HfBeB [P63/mmc] / r2SCAN+rVV10 / net moment: 0.00 μB per atom
gadolinium zirconium hydride (GdZrH₄) [P4/mmm, #123] / DFT (r2SCAN) / net moment: 1.19 μB per atom
PbICl (lead chloroiodide) [Pnma, #62] / r2SCAN+rVV10 / net moment: 0.00 μB per atom
yttrium zinc germanide (YZn₂Ge₂) [I4/mmm, #139] / DFT (r2SCAN) / net moment: 0.00 μB per atom
SrCd2Br3Cl3 [P31m] / r2SCAN+D3 / net moment: 0.00 μB per atom
YGe2Br4F3 [P-6m2] / r2SCAN+rVV10 / net moment: 0.00 μB per atom
Na-Au-Sn compound Na₂Au₂Sn [R-3m, #166] / DFT-PBEsol / net moment: 0.00 μB per atom
Bi₂In₂Te₂Se₃ [R-3m, #166] / r2SCAN+rVV10 / net moment: 0.00 μB per atom
PbGeTe₂ [R-3m, #166] / r2SCAN+rVV10 / net moment: 0.00 μB per atom
Li₇Mn₂O₂F₇ [I4/mmm, #139] / r2SCAN+U / net moment: 0.00 μB per atom
Li-Mg-Zn compound Li₂MgZn [F-43m, #216] / DFT-PBEsol / net moment: 0.00 μB per atom
Ac-Pb-Bi compound Ac₄PbBi₃ [R-3m, #166] / r2SCAN+rVV10 / net moment: 0.00 μB per atom
CdGa₂Te₂Cl₄ [P2/m, #10] / r2SCAN+rVV10 / net moment: 0.00 μB per atom
Nb₂O₅ (diniobium pentoxide) [P4₁2₁2, #92] / DFT (r2SCAN) / net moment: 0.00 μB per atom
bismuth aluminum oxide (BiAlO₃) [Amm2, #38] / DFT (r2SCAN) / net moment: 0.00 μB per atom
TaNbO4Br2 [Cm] / HSE06+D3 / net moment: 0.00 μB per atom
Ba-Pt compound BaPt₂ [Fd-3m, #227] / DFT (r2SCAN) / net moment: 0.00 μB per atom
RhBi3 [Pnma] / r2SCAN+D4 / net moment: 0.00 μB per atom
cesium silver chloride (Cs₄Ag₃Cl₃) [R-3m, #166] / vdW-DF-cx / net moment: 0.00 μB per atom
cerium platinum antimonide (Ce₃Pt₃Sb₄) [I-43d, #220] / DFT (r2SCAN) / net moment: 0.00 μB per atom
Ti4CNH2 [R-3m] / DFT (r2SCAN) / net moment: 0.00 μB per atom
GeCl2 [Pnnm] / rev-vdW-DF2 / net moment: 0.00 μB per atom
Tl₂O (dithallium oxide) [P4₂/mnm, #136] / rev-vdW-DF2 / net moment: 0.00 μB per atom
Mo3O9·H2O [P1] / DFT (r2SCAN) / net moment: 0.00 μB per atom
TiO(SO₄) (titanium oxide sulfate) [Cc, #9] / DFT (r2SCAN) / net moment: 0.00 μB per atom
copper cobalt rhodium oxide (Cu₂CoRhO₄) [R-3m, #166] / DFT (r2SCAN) / net moment: 0.00 μB per atom
lanthanum palladium aluminum germanide (La₃PdAl₃Ge₂) [P-62m, #189] / DFT (r2SCAN) / net moment: 0.00 μB per atom
FeAs2P2 [C2221] / DFT (r2SCAN) / net moment: 0.00 μB per atom
sodium mercury antimonide (Na₃Hg₅Sb) [P6₃/mcm, #193] / DFT (r2SCAN) / net moment: 0.00 μB per atom
Au₂SO₃ [R-3, #148] / DFT (r2SCAN) / net moment: 0.00 μB per atom
lithium yttrium copper silicide (Li₂YCu₂Si₂) [P6₃/mmc, #194] / DFT (r2SCAN) / net moment: 0.00 μB per atom
CaGeF₆ [R-3, #148] / DFT (r2SCAN) / net moment: 0.00 μB per atom